Computed values

a 4-monolayer WS₂ film in the AbA/BcB/CaC/AbA configuration (sites lettered from the bottom, anions in capitals) was studied in rev-vdW-DF2 (remark: not checked against measurements), where its interplanar spacing across the van der Waals gap between layers 1 and 2 from the bottom equals 3.051 angstrom, its interplanar spacing across the van der Waals gap between layers 2 and 3 from the bottom equals 3.050 angstrom and its interplanar spacing across the van der Waals gap between layers 3 and 4 from the bottom equals 3.051 angstrom.
Within scalar-relativistic r²SCAN, the N + Ni system (two neutral atoms in free space) (lowest electronic state found, classical scattering by the repulsive part of the potential, by centre-of-mass energy) (remark: not checked against measurements) is found to have a momentum-transfer cross section at 100 eV of 1.89 Å², a momentum-transfer cross section at 300 eV of 1.11 Å², a momentum-transfer cross section at 1000 eV of 0.557 Å² and a momentum-transfer cross section at 3000 eV of 0.237 Å².
Within DD-PBE0, interstitial O in amorphous In-Ga oxide (In:Ga = 1:1) (at a site where it rests at charge 0 as a peroxide ion, with O bonded to Ga at 1.92 Å, Ga at 2.08 Å, In at 2.56 Å, and O bonded to Ga at 2.07 Å, In at 2.12 Å) (remark: a learned potential made the glass; not checked against measurements, and a related check on crystals missed; a single hole may be bound too weakly; one site in one model) is found to have an E_CBM - E(0/1-) of 0.94 eV, an E_CBM - E(1-/2-) of 1.28 eV, an E(0/1-) - E_VBM of 2.83 eV and an E(1-/2-) - E_VBM of 2.50 eV.
Within r²SCAN-D4//ωB97X-D3(BJ), the gas-phase dissociative ionization e⁻ + NiCp(allyl) → NiCp + allyl⁺ + 2 e⁻ (remark: not checked against measurements) is found to have an Eth (thermochemical, 0 K) of 11.80 eV.